Calculated properties

- AsCuGa2S2 (I-4m2): hybrid DFT (HSE06) valence-band Nv*K* at the HSE06 level 1.3, smallest principal hole effective mass (HSE06) 0.60 m₀, HSE06-calculated hole mass mh along the highest-mass direction 0.77 m₀, smallest HSE06-calculated vertical energy distance from the hole band to the next band near the VB edge 0.03 eV, assured HSE06 complexity factor for holes 1.3, assured hole density-of-states effective mass (HSE06) 0.77 m₀
- MgCd4Te5 (I-4m2): hybrid DFT (HSE06) valence-band Nv*K* at the HSE06 level 1.3, smallest principal hole effective mass (HSE06) 0.59 m₀, HSE06-calculated hole mass mh along the highest-mass direction 0.67 m₀, smallest HSE06-calculated vertical energy distance from the hole band to the next band near the VB edge 0.02 eV, assured HSE06 complexity factor for holes 1.3, assured hole density-of-states effective mass (HSE06) 0.73 m₀
- TlTaS3 (Pnma): hybrid DFT (HSE06) valence-band Nv*K* at the HSE06 level 1.6, smallest principal hole effective mass (HSE06) 0.90 m₀, HSE06-calculated hole mass mh along the highest-mass direction 1.20 m₀, smallest HSE06-calculated vertical energy distance from the hole band to the next band near the VB edge 0.14 eV, assured HSE06 complexity factor for holes 1.6, assured hole density-of-states effective mass (HSE06) 1.37 m₀
- wurtzite-stannite Cu2S4SnZn: hybrid DFT (HSE06) valence-band Nv*K* at the HSE06 level 1.4, smallest principal hole effective mass (HSE06) 0.44 m₀, HSE06-calculated hole mass mh along the highest-mass direction 2.27 m₀, smallest HSE06-calculated vertical energy distance from the hole band to the next band near the VB edge 0.07 eV, assured HSE06 complexity factor for holes 1.4, assured hole density-of-states effective mass (HSE06) 1.11 m₀
- ordered In0.875Al0.125As (F-43m): hybrid DFT (HSE06) valence-band Nv*K* at the HSE06 level 1.9, smallest principal hole effective mass (HSE06) 0.48 m₀, HSE06-calculated hole mass mh along the highest-mass direction 0.48 m₀, smallest HSE06-calculated vertical energy distance from the hole band to the next band near the VB edge 0.00 eV, assured HSE06 complexity factor for holes 1.9, assured hole density-of-states effective mass (HSE06) 0.74 m₀
- zinc-blende ZnS (F-43m): hybrid DFT (HSE06) valence-band Nv*K* at the HSE06 level 2.2, smallest principal hole effective mass (HSE06) 0.85 m₀, HSE06-calculated hole mass mh along the highest-mass direction 0.85 m₀, smallest HSE06-calculated vertical energy distance from the hole band to the next band near the VB edge 0.00 eV, assured HSE06 complexity factor for holes 2.2, assured hole density-of-states effective mass (HSE06) 1.45 m₀
- Cu2HgSe4Si (Pmn21): hybrid DFT (HSE06) valence-band Nv*K* at the HSE06 level 0.9, smallest principal hole effective mass (HSE06) 0.41 m₀, HSE06-calculated hole mass mh along the highest-mass direction 1.38 m₀, smallest HSE06-calculated vertical energy distance from the hole band to the next band near the VB edge 0.07 eV, assured HSE06 complexity factor for holes 0.9, assured hole density-of-states effective mass (HSE06) 0.71 m₀
- Ag2GeS3TeZn (Cm): hybrid DFT (HSE06) valence-band Nv*K* at the HSE06 level 6.5, smallest principal hole effective mass (HSE06) 0.33 m₀, HSE06-calculated hole mass mh along the highest-mass direction 10.72 m₀, smallest HSE06-calculated vertical energy distance from the hole band to the next band near the VB edge 0.46 eV, assured HSE06 complexity factor for holes 5.4, assured hole density-of-states effective mass (HSE06) 2.46 m₀
- Mg2HgZnSe4 (I-42m): hybrid DFT (HSE06) valence-band Nv*K* at the HSE06 level 1.3, smallest principal hole effective mass (HSE06) 0.86 m₀, HSE06-calculated hole mass mh along the highest-mass direction 1.02 m₀, smallest HSE06-calculated vertical energy distance from the hole band to the next band near the VB edge 0.02 eV, assured HSE06 complexity factor for holes 1.3, assured hole density-of-states effective mass (HSE06) 1.07 m₀
- ordered Ge0.0625Si0.9375 (P1): hybrid DFT (HSE06) valence-band Nv*K* at the HSE06 level 3.0, smallest principal hole effective mass (HSE06) 0.35 m₀, HSE06-calculated hole mass mh along the highest-mass direction 0.37 m₀, smallest HSE06-calculated vertical energy distance from the hole band to the next band near the VB edge 0.00 eV, assured HSE06 complexity factor for holes 3.0, assured hole density-of-states effective mass (HSE06) 0.76 m₀
- Cu2SeSiTe2 (Cmc21): hybrid DFT (HSE06) valence-band Nv*K* at the HSE06 level 1.5, smallest principal hole effective mass (HSE06) 0.57 m₀, HSE06-calculated hole mass mh along the highest-mass direction 1.11 m₀, smallest HSE06-calculated vertical energy distance from the hole band to the next band near the VB edge 0.05 eV, assured HSE06 complexity factor for holes 1.2, assured hole density-of-states effective mass (HSE06) 0.81 m₀
- CdCu2Se3SiTe (Cm): hybrid DFT (HSE06) valence-band Nv*K* at the HSE06 level 1.0, smallest principal hole effective mass (HSE06) 0.37 m₀, HSE06-calculated hole mass mh along the highest-mass direction 1.18 m₀, smallest HSE06-calculated vertical energy distance from the hole band to the next band near the VB edge 0.08 eV, assured HSE06 complexity factor for holes 1.0, assured hole density-of-states effective mass (HSE06) 0.51 m₀
- AuSbSr2 (Fm-3m): hybrid DFT (HSE06) valence-band Nv*K* at the HSE06 level 11.7, smallest principal hole effective mass (HSE06) 0.16 m₀, HSE06-calculated hole mass mh along the highest-mass direction 0.16 m₀, smallest HSE06-calculated vertical energy distance from the hole band to the next band near the VB edge 1.10 eV, assured HSE06 complexity factor for holes 11.7, assured hole density-of-states effective mass (HSE06) 0.82 m₀
- GePtS (Pca21): hybrid DFT (HSE06) valence-band Nv*K* at the HSE06 level 3.2, smallest principal hole effective mass (HSE06) 0.32 m₀, HSE06-calculated hole mass mh along the highest-mass direction 0.72 m₀, smallest HSE06-calculated vertical energy distance from the hole band to the next band near the VB edge 0.09 eV, assured HSE06 complexity factor for holes 2.9, assured hole density-of-states effective mass (HSE06) 0.88 m₀
- Ga5P3Te3 (Pmm2): hybrid DFT (HSE06) valence-band Nv*K* at the HSE06 level 2.5, smallest principal hole effective mass (HSE06) 0.17 m₀, HSE06-calculated hole mass mh along the highest-mass direction 44.02 m₀, smallest HSE06-calculated vertical energy distance from the hole band to the next band near the VB edge 1.14 eV, assured HSE06 complexity factor for holes 2.5, assured hole density-of-states effective mass (HSE06) 0.74 m₀
- Zn5In2Te8 (I-4m2): hybrid DFT (HSE06) valence-band Nv*K* at the HSE06 level 1.0, smallest principal hole effective mass (HSE06) 0.48 m₀, HSE06-calculated hole mass mh along the highest-mass direction 0.62 m₀, smallest HSE06-calculated vertical energy distance from the hole band to the next band near the VB edge 0.02 eV, assured HSE06 complexity factor for holes 1.0, assured hole density-of-states effective mass (HSE06) 0.56 m₀